{"formula": "tetragonal CaYCu2 intermetallic", "sg": "No. 123", "xc": "DFT (r2SCAN)", "ρ × λ (worst axis) [×10⁻¹⁶ Ω m²]": 12.7}
{"formula": "cubic barium zinc rhodium oxide Ba2ZnRhO6", "sg": "No. 225", "xc": "DFT (r2SCAN)", "elastic tensor component C11 [GPa]": 197, "elastic tensor component C12 [GPa]": 107, "elastic tensor component C44 [GPa]": 82.3}